PPt3Y in Pm, monoclinic, neutral Pt vacancy (9-fold site), 30-site supercell by r2SCAN => DOS within ~0.4 eV of EF 0.470 states/eV per atom
Pd3Ta, film, in (10-10) orientation,, thickness ≈ 14 Å, indexed as {10-10} in the underlying hexagonal cell, Pt substituted for the outermost Pd by WC => E_vac − EF 5.10 eV
MgZnGa4Se6Te2 in C2 by PET-OMat-S (machine-learned potential) => S-wave velocity of the polycrystalline material 2.064 km s⁻¹, ΘD (elastic) 226.0 K
La2Ir4CuGa3 in P-4m2, neutral Cu interstitial, 30-atom cell, from the pure elements by r2SCAN => formation energy 1.42 eV
Mn2NbZr in Fm-3m, cubic, Nb-site Ta, 1 out of 8 by r2SCAN => DOS within ~0.4 eV of EF 0.727 states/eV per atom, spin polarization near EF -51.22 %, largest local spin magnetic moment μ_spin 0.676 μ_B
BeCs2O2 in C2/m, monoclinic, neutral Cs vacancy (5-fold site), 30-site supercell by r2SCAN => average outward relaxation of the first-neighbor shell around the defect 0.127 Å, largest displacement of a host atom 0.379 Å
HMgN in Ama2, orthorhombic, (110) facet, film thickness 8.8 Å by HISS (remark: doubtful: it includes the strain energy of another functional's geometry) => surface energy per unit area 1.06 J m-2
BaSr2In3Sn3H3 in R3 by r2SCAN => me* 0.26 m_e
hexagonal GeSb4Te7 in P-3m1 by SCAN+rVV10 => calculated E_LUMO − E_HOMO 0.123 eV
Ca2Ir3ZnGa4 in P-4m2, neutral Ir-on-Ca antisite, 30-atom cell by LDA => DOS within ~0.4 eV of EF 0.459 states/eV per atom
AtBi2LuO4 in P4/mmm, tetragonal, Bi-site Pb, 1 out of 8 by HSE06 (remark: doubtful: it includes the strain energy of another functional's geometry) => ΔE_sub 0.80 eV
AlPd2 in Pnma, orthorhombic, (001) facet, film thickness 7.8 Å by PBEsol => DOS within ~0.2 eV of EF 0.347 states/eV per atom
Fe4Zn3, film, in (001) orientation,, approximately 10 Å thick, {100} in cubic notation, with indium replacing the outermost zinc by r2SCAN => DOS within ~0.2 eV of EF 0.801 states/eV per atom, spin polarization near EF -54.60 %, largest local spin magnetic moment μ_spin 2.758 μ_B
AlSb3Zr5 in P63/mcm, hexagonal, Al-site Sn, 1 out of 4 by r2SCAN+SOC => DOS within ~0.4 eV of EF 0.435 states/eV per atom
Ag3Mg2PdZn2 in Fmmm, orthorhombic by HSE06 => V/N 16.5 Å³ per atom
STeW, neutral S on the W site (6-fold site) in a sheet, supercell size: 36 atoms, reference: pure elements by optB86b-vdW (remark: doubtful: it includes the strain energy of another functional's geometry) => formation energy 4.36 eV
CoFe2Pt3 in P2/m, monoclinic by HSE06 => DOS within ~0.2 eV of EF 0.375 states/eV per atom, spin polarization near EF -45.13 %, largest local spin magnetic moment μ_spin 3.552 μ_B
Co2P2Zr in I4/mmm, tetragonal, (100) facet, film thickness 7.3 Å by r2SCAN => DOS within ~0.2 eV of EF 0.625 states/eV per atom, spin polarization near EF -9.11 %, largest local spin magnetic moment μ_spin 0.347 μ_B
Mo3Nb2Ta in Amm2, orthorhombic, (010) facet, film thickness 8.0 Å by PBEsol => DOS within ~0.2 eV of EF 1.042 states/eV per atom
CuGa2Sc2 in P4/mbm, tetragonal, neutral Ga on the Cu site, supercell size: 30 atoms, reference: pure elements by HSE06 (remark: doubtful: it includes the strain energy of another functional's geometry) => formation energy -0.82 eV
PdAuCuSn2 in P3m1, (11-20) surface, 8.8 Å film by r2SCAN+SOC => calculated E_gap 0.00 eV
B2Co5Ti3 in P4/mbm, tetragonal, neutral C in an interstitial position, 40-site supercell by HISS => DOS within ~0.4 eV of EF 0.232 states/eV per atom
Ag7Pt3 in Pmm2, orthorhombic, (110) facet, film thickness 6.9 Å by vdW-DF-cx => calculated E_gap 0.00 eV
NbPd8Ti2 in C2/m, monoclinic, (001) facet, film thickness 12.0 Å by r2SCAN => DOS within ~0.2 eV of EF 0.575 states/eV per atom